Compound, Case, Method, Remark, Result
amorphous oxide of In and Zn in the atomic ratio 1:2, "Zn atom (bonded to 4 O; 2.57 Å from the defect) at an O vacancy holding two H (charge +2; as one H on metal and a hydroxyl; the missing O was bonded to 2 In and 2 Zn; nearest metals Zn at 2.0 Å, In at 2.1 Å, In at 2.6 Å, Zn at 3.0 Å and Zn at 3.0 Å)", HSE06 on r2SCAN geometries, such values missed their lab check; a learned potential made the glass, zinc-67 quadrupolar coupling C_Q 14.2 MHz
amorphous oxide of In and Zn in the atomic ratio 1:5, "Zn atom (bonded to 4 O; 3.22 Å from the defect) at interstitial H (charge -1; as a hydroxyl; nearest metals Zn at 2.4 Å, Zn at 2.4 Å, Zn at 2.6 Å, Zn at 2.8 Å and Zn at 2.9 Å)", HSE06 on r2SCAN geometries, "such values missed their lab check; a learned potential made the glass; it may ionize in a larger cell; metals trap two of the electrons, and in HSE06 such forms are almost never as stable as charge +1; includes a lasting rearrangement of the glass", zinc-67 quadrupolar coupling C_Q 28.4 MHz
amorphous InGaZnO4 cooled from the melt at 3 K/ps, "Zn atom (bonded to 4 O at 1.86 to 2.05 Å), defect-free, quenched sample 7", LAK on r2SCAN geometries, such values missed their lab check; a learned potential made the glass, zinc-67 quadrupolar coupling C_Q -21.9 MHz
amorphous In-Ga-Zn oxide (In:Ga:Zn = 1:3:6), "Zn atom (bonded to 4 O at 1.86 to 2.15 Å), defect-free, quenched sample 1", LAK on r2SCAN geometries, such values missed their lab check; a learned potential made the glass, zinc-67 quadrupolar coupling C_Q -27.8 MHz
a-InGaZnO (In:Ga:Zn = 3:1:2), "Zn atom (bonded to 4 O at 1.87 to 2.01 Å), defect-free, quenched sample 5", r²SCAN, such values missed their lab check; a learned potential made the glass, zinc-67 quadrupolar coupling C_Q -14.0 MHz; EFG asymmetry parameter η 0.38
amorphous oxide of In and Zn in the atomic ratio 1:3, "Zn atom (bonded to 4 O at 1.89 to 2.08 Å), defect-free, quenched sample 2", HSE06 on r2SCAN geometries, such values missed their lab check; a learned potential made the glass, zinc-67 quadrupolar coupling C_Q -26.1 MHz
amorphous oxide of Ga and Zn in the atomic ratio 5:1, "Zn atom (bonded to 4 O at 2.01 to 2.15 Å), defect-free, quenched sample 1", LAK on r2SCAN geometries, "such values missed their lab check; a learned potential made the glass; the sign means little, as η is near 1", zinc-67 quadrupolar coupling C_Q 15.7 MHz
a-InGaZnO (In:Ga:Zn = 1:1:4), "Zn atom (bonded to 4 O; 3.38 Å from the defect) at an O vacancy holding one H (charge -1; as H on metal; the missing O was bonded to 1 Ga and 2 Zn; nearest metals Zn at 1.6 Å, Zn at 1.7 Å, Zn at 2.1 Å, Zn at 2.2 Å and Zn at 3.3 Å)", r²SCAN, "such values missed their lab check; a learned potential made the glass; it may ionize in a larger cell; metals trap two of the electrons, and in HSE06 such forms are almost never as stable as charge +1; includes a lasting rearrangement of the glass", zinc-67 quadrupolar coupling C_Q 18.2 MHz; EFG asymmetry parameter η 0.70
a-InGaZnO (In:Ga:Zn = 1:1:2), "Zn atom (bonded to 5 O at 1.94 to 2.44 Å), defect-free, quenched sample 5", r²SCAN, such values missed their lab check; a learned potential made the glass, zinc-67 quadrupolar coupling C_Q 22.2 MHz; EFG asymmetry parameter η 0.44
a-InGaZnO (In:Ga:Zn = 5:1:3), "Zn atom (bonded to 4 O; 2.95 Å from the defect) at an O vacancy (charge 0; the missing O was bonded to 1 Ga and 2 Zn; nearest metals Ga at 1.6 Å, Zn at 1.7 Å, Zn at 1.7 Å, Zn at 3.0 Å and Zn at 3.2 Å)", r²SCAN, such values missed their lab check; a learned potential made the glass, zinc-67 quadrupolar coupling C_Q 24.0 MHz; EFG asymmetry parameter η 0.32
amorphous oxide of Ga and Zn in the atomic ratio 1:2, "Zn atom (bonded to 4 O; 3.34 Å from the defect) at an O vacancy (charge +2; the missing O was bonded to 4 Zn; nearest metals Zn at 2.1 Å, Zn at 2.4 Å, Zn at 2.5 Å, Zn at 2.9 Å and Ga at 3.0 Å)", LAK on r2SCAN geometries, such values missed their lab check; a learned potential made the glass; includes a lasting rearrangement of the glass, zinc-67 quadrupolar coupling C_Q 18.1 MHz
a-InGaZnO (In:Ga:Zn = 4:2:3), "Zn atom (bonded to 4 O; 2.64 Å from the defect) at an O vacancy holding one H (charge +1; as H on metal; the missing O was bonded to 3 In; nearest metals In at 2.0 Å, In at 2.5 Å, Zn at 2.8 Å, In at 2.9 Å and In at 3.3 Å)", r²SCAN, such values missed their lab check; a learned potential made the glass, zinc-67 quadrupolar coupling C_Q 29.8 MHz; EFG asymmetry parameter η 0.31
amorphous oxide of In and Zn in the atomic ratio 1:1, "Zn atom (bonded to 4 O at 1.96 to 2.07 Å), defect-free, quenched sample 3", r2SCAN with semicore states, such values missed their lab check; a learned potential made the glass, zinc-67 quadrupolar coupling C_Q 18.0 MHz
a-InGaZnO (In:Ga:Zn = 2:1:2), "Zn atom (bonded to 4 O; 2.77 Å from the defect) at interstitial H (charge -1; as a hydroxyl; nearest metals Zn at 2.3 Å, Ga at 2.5 Å, Ga at 2.5 Å, Zn at 2.6 Å and Zn at 2.8 Å)", r²SCAN, "such values missed their lab check; a learned potential made the glass; metals trap two of the electrons, and in HSE06 such forms are almost never as stable as charge +1", zinc-67 quadrupolar coupling C_Q 29.6 MHz; EFG asymmetry parameter η 0.43
amorphous oxide of Ga and Zn in the atomic ratio 2:1, "Zn atom (bonded to 4 O; 3.95 Å from the defect) at an O vacancy holding one H (charge +1; as H on metal; the missing O was bonded to 3 Ga; nearest metals Ga at 1.8 Å, Ga at 2.0 Å, Ga at 2.3 Å, Ga at 3.3 Å and Zn at 3.4 Å)", r²SCAN, such values missed their lab check; a learned potential made the glass, zinc-67 quadrupolar coupling C_Q -27.7 MHz; EFG asymmetry parameter η 0.75
amorphous Ga-Zn oxide (Ga:Zn = 1:5), "Zn atom (bonded to 3 O; to 4 O without the defect; 3.90 Å from the defect) at an O vacancy holding two H (charge 0; as two H on metals; the missing O was bonded to 2 Ga and 1 Zn; nearest metals Ga at 1.7 Å, Zn at 1.9 Å, Ga at 2.9 Å, Zn at 3.4 Å and Zn at 3.6 Å)", HSE06 on r2SCAN geometries, such values missed their lab check; a learned potential made the glass; includes a lasting rearrangement of the glass, zinc-67 quadrupolar coupling C_Q 48.6 MHz
amorphous In-Ga-Zn oxide (In:Ga:Zn = 2:1:1), "Zn atom (neighbours O at 1.94, 2.00 and 2.09 Å; H at 1.54 Å; nearest metal Ga at 3.03 Å; 1.54 Å from the defect) at interstitial H (charge -1; as H on metal; nearest metals Zn at 1.5 Å, Ga at 2.1 Å, In at 2.6 Å, In at 3.2 Å and Ga at 3.5 Å)", r²SCAN, such values missed their lab check; a learned potential made the glass; usually not the lowest form at this charge, zinc-67 quadrupolar coupling C_Q 31.1 MHz; EFG asymmetry parameter η 0.78
a-InGaZnO (In:Ga:Zn = 5:1:6), "Zn atom (bonded to 5 O; to 4 O without the defect; 2.34 Å from the defect) at an O vacancy holding two H (charge +2; as one H on metal and a hydroxyl; the missing O was bonded to 1 In and 3 Zn; nearest metals Zn at 1.8 Å, In at 2.0 Å, Zn at 2.4 Å, Zn at 2.4 Å and In at 3.6 Å)", r²SCAN, such values missed their lab check; a learned potential made the glass; includes a lasting rearrangement of the glass, zinc-67 quadrupolar coupling C_Q 15.7 MHz; EFG asymmetry parameter η 0.02
a-InGaZnO (In:Ga:Zn = 4:1:1), "Zn atom (bonded to 5 O; to 4 O without the defect; 3.39 Å from the defect) at an O vacancy (charge +2; the missing O was bonded to 3 In and 1 Zn; nearest metals In at 2.4 Å, In at 2.6 Å, Zn at 2.6 Å, In at 2.7 Å and In at 3.3 Å)", r²SCAN, such values missed their lab check; a learned potential made the glass, zinc-67 quadrupolar coupling C_Q -17.9 MHz; EFG asymmetry parameter η 0.70
a-InGaZnO (In:Ga:Zn = 1:2:1), "Zn atom (bonded to 4 O; 2.42 Å from the defect) at interstitial H (charge +1; as a hydroxyl; nearest metals Zn at 2.4 Å, Zn at 2.5 Å, Zn at 2.7 Å, Ga at 3.1 Å and Ga at 3.1 Å)", r²SCAN, such values missed their lab check; a learned potential made the glass, zinc-67 quadrupolar coupling C_Q -24.1 MHz; EFG asymmetry parameter η 0.46
amorphous In-Ga-Zn oxide (In:Ga:Zn = 1:3:2), "Zn atom (bonded to 5 O at 2.05 to 2.14 Å), defect-free, quenched sample 3", r2SCAN with semicore states, such values missed their lab check; a learned potential made the glass, zinc-67 quadrupolar coupling C_Q 19.4 MHz